First-principles data

Compound & Space group & System & Theory & Result \\
\hline
zeta-V2O5 & - & at 600 kelvin & r2SCAN & lattice thermal conductivity 2.7 W/(m·K); isotopically pure lattice thermal conductivity 2.7 W/(m·K); κL at 100 nm grain size 2.3 W/(m·K); lattice component of thermal diffusivity 0.92 mm²/s; CV/V 2.98 MJ/(m³ K); anharmonic phonon linewidth as a percentage of phonon frequency (weighted by heat capacity) 6.2 \\
orthorhombic MgBaTe2O7 & Ama2 & at 300 kelvin & r2SCAN & a-axis lattice thermal conductivity 5.8 W/(m·K); b-axis lattice thermal conductivity 2.0 W/(m·K); lattice thermal conductivity κl in the c direction 3.9 W/(m·K) \\
NiAs-type MnSe & - & at 300 kelvin & r2SCAN & lattice thermal conductivity 2.7 W/(m·K); isotopically pure lattice thermal conductivity 2.8 W/(m·K); κL at 100 nm grain size 2.3 W/(m·K); lattice component of thermal diffusivity 1.4 mm²/s; CV/V 2.02 MJ/(m³ K); anharmonic phonon linewidth as a percentage of phonon frequency (weighted by heat capacity) 3.6 \\
rhombohedral Ni2CaTeO6 & R3 & at 300 kelvin & r2SCAN+U & a-axis lattice thermal conductivity 7.7 W/(m·K); b-axis lattice thermal conductivity 7.7 W/(m·K); lattice thermal conductivity κl in the c direction 7.0 W/(m·K) \\